Computed values

With r²SCAN+U, we obtain for LiUF6 (R-3, No. 148) a ΔE_f of -3.6 eV/atom.

With r²SCAN+rVV10, we obtain for ZnC2PH6Cl (P21/c) a ΔE_f of -0.4 eV/atom.